1. hexagonal BN(0001) deposited on trigonal SrMg2Sb2(0001): r2SCAN+rVV10 ideal work of separation (W_sep) 0.30 J/m^2, minimum distance across the interface d_min 3.24 Å, interface dipole barrier -0.57 eV
2. Cu(001) on Ni2Si(101) (Co2Si structure): r2SCAN+rVV10 separation work 3.31 J/m^2, adhesion work (no more than twice the surface energy of the metal) 3.31 J/m^2, contact angle 50 degrees, interfacial spacing d 1.53 Å
3. cation-ordered rock-salt Li3NbO4(100) deposited on cubic BN(100): r2SCAN+rVV10 ideal work of separation (W_sep) 1.92 J/m^2, minimum distance across the interface d_min 1.39 Å, interface dipole barrier -1.89 eV
4. largely disordered Ti3Pb on amorphous HfO2: r2SCAN with HSE06 band edges (remark: a learned potential made the glass; doubtful) Schottky barrier to the valence band 4.429 eV
5. P63/m Ba4Ta2O9(0001) on R-3m Ca2Pt3O8(0001): r2SCAN+rVV10 ideal work of separation (W_sep) 1.19 J/m^2, minimum distance across the interface d_min 2.31 Å, interface dipole barrier -2.18 eV
6. crystalline RhW/Al2O3, with 2 interfacial O atoms per nm²: DFT (r2SCAN) (remark: a learned potential made the glass) separated-electrode WF 5.191 eV, unrelaxed interfacial separation energy per unit area 2.177 J/m^2
7. Cmcm TaB(010) on R-3c Cr2O3(01-12): r2SCAN+rVV10 (remark: this method failed a lab check: work of separation) ideal work of separation (W_sep) 3.47 J/m^2
8. tetragonal MoO2(001) deposited on orthorhombic Sb2S3(100): r2SCAN+rVV10 (remark: this method failed a lab check: work of separation) ideal work of separation (W_sep) 0.42 J/m^2
9. S-doped MoSi2(001)/Si(110) interface (S on Si site), 1.59×10¹⁴/cm²: hybrid DFT (HSE06) (remark: the contact is strongly strained; an idealized interface; the same calculation in r2SCAN failed its lab check) energy on the substitutional site in the interior of Si relative to the main interface site 2.16 eV, substitutional impurity energy in the second atomic plane of silicon, referenced to the principal interface site 0.51 eV, energy on the substitutional site in the first atomic layer of Si relative to the main interface site 0.00 eV, ΔE (substituting for Si in bulk MoSi2, relative to the main interface site) 1.80 eV
10. orthorhombic CaMnO3(010)/TiO2(112) (I4_1/amd) junction: r2SCAN+rVV10 with HSE06 band edges E_v(CaMnO3) - E_v(TiO2) 0.37 eV, E_c(CaMnO3) - E_c(TiO2) -1.31 eV
11. hexagonal ZnS(10-10) [4H polytype] deposited on hexagonal LaSeF(0001): r2SCAN+rVV10 ideal work of separation (W_sep) 0.47 J/m^2, minimum distance across the interface d_min 1.99 Å, interface dipole barrier 0.64 eV
12. AlAs(001) contacted by Ti2In5: DFT (r2SCAN) specific interfacial energy 0.91 J/m^2
13. Ge(001) contacted by Hf2Pd: r2SCAN with HSE06 band edges (remark: this method failed its lab check) Schottky barrier to the conduction band 0.57 eV, Schottky barrier to the valence band 0.09 eV
14. Pt2Si on AlP(110): DFT (r2SCAN) specific interfacial energy 0.50 J/m^2
15. GaAs(110) contacted by Ni3Sn4: DFT (r2SCAN) specific interfacial energy 0.85 J/m^2
16. LaLuO3/Pb0.5Ba0.5HfO3 heterostructure on Pb0.5Ba0.5HfO3(001): a dielectric-dependent hybrid with spin–orbit coupling (remark: this method failed a lab check: barrier for electrons) E_c(Pb0.5Ba0.5HfO3) - E_c(LaLuO3) -2.093 eV
17. tetragonal YB4(110) deposited on monoclinic As2Te3(100): r2SCAN+rVV10 minimum distance across the interface d_min 2.04 Å, interface dipole barrier -1.49 eV
18. Y0.6Al0.4O1.5/Si: r2SCAN with hybrid band edges (remark: a learned potential made the glass; this method failed its lab check) E_c(Y0.6Al0.4O1.5) - E_c(Si) 1.752 eV, E_v(Si) - E_v(Y0.6Al0.4O1.5) 3.337 eV
19. amorphous Al0.6Nb0.4O1.9 on GaN: r2SCAN with hybrid band edges (remark: a learned potential made the glass) E_v(GaN) - E_v(Al0.6Nb0.4O1.9) 1.616 eV
20. Hf on InGaP2(001): r2SCAN with HSE06 band edges (remark: this method failed a lab check: a barrier's change between two contacts on one III–V crystal; this method failed a lab check: a barrier's change between two nitrides or other such compounds on Si or Ge) Schottky barrier to the conduction band 0.79 eV, Schottky barrier to the valence band 0.94 eV
21. monoclinic Ni3Sn4(100) deposited on α-SnWO4(100): r2SCAN+rVV10 minimum distance across the interface d_min 1.92 Å, interface dipole barrier -0.56 eV
22. perovskite Ti3AlN(111) deposited on hexagonal perovskite Ba5Ta4O15(0001): r2SCAN+rVV10 (remark: this method failed a lab check: work of separation) ideal work of separation (W_sep) 1.64 J/m^2
23. tetragonal Bi2O2Te(101)/rhombohedral RbHoS2(11-20) junction: r2SCAN+rVV10 with HSE06 band edges (remark: 4f levels left out) E_v(Bi2O2Te) - E_v(RbHoS2) 0.66 eV
24. Si(001) contacted by C49-TiSi2, with segregated Sr: r2SCAN with HSE06 band edges (remark: this method failed its lab check) Schottky barrier to the conduction band 0.09 eV, Schottky barrier to the valence band 1.03 eV